DFT results

- cubic K$_{3}$TaTe$_{4}$ in I$\bar{4}$3m, cubic: SCAN+rVV10 volume 38.0 Å³/atom
- Ti4MoWAl6 in C2/m: HSE06 hybrid DFT volume 15.6 Å³/atom
- orthorhombic CdIn$_{2}$GeSb$_{2}$As$_{2}$ in Fmm2, orthorhombic: DFT (PBEsol) volume 29.6 Å³/atom
- tetragonal HfRhCuSi$_{2}$ in I$\bar{4}$m2, tetragonal: rev-vdW-DF2 volume 14.7 Å³/atom
- orthorhombic TiZnSi in Cmcm, orthorhombic: r2SCAN meta-GGA volume 14.9 Å³/atom
- In6P3BiSb2 in P3m1: r2SCAN meta-GGA volume 30.8 Å³/atom
- tetragonal CaAg$_{2}$AlS$_{4}$ in I$\bar{4}$2m, tetragonal: r2SCAN meta-GGA volume 20.8 Å³/atom
- cubic Sr$_{2}$AuAs in Fm$\bar{3}$m, cubic: DFT (PBEsol) volume 26.4 Å³/atom
- hexagonal Sc$_{2}$S in P6$_{3}$mc, hexagonal: r2SCAN meta-GGA volume 20.7 Å³/atom
- tetragonal Ti$_{5}$TaIr$_{2}$ in P$\bar{4}$m2, tetragonal: SevenNet-l3i5 (machine-learned potential) volume 16.1 Å³/atom
- trigonal BaSr$_{2}$S$_{3}$ in P$\bar{3}$m1, trigonal: DFT-LDA volume 27.4 Å³/atom
- trigonal Cd$_{3}$Zn$_{3}$SeTe$_{5}$ in P3m1, trigonal, external pressure of 2 GPa: PET-MAD-S 1.6 (machine-learned potential) volume 29.5 Å³/atom